Simulation summary

* Cu (Fm-3m), solute W on the (111) surface, unreconstructed, with the A step (close-packed, with a square microfacet), on the vicinal (557) surface with terraces 12.4 Å wide, one W per 7.6 Å of step, with W in place of a step-edge Cu atom: RPBE on rescaled PBEsol geometries W site moment, m(W) 1.7 μ_B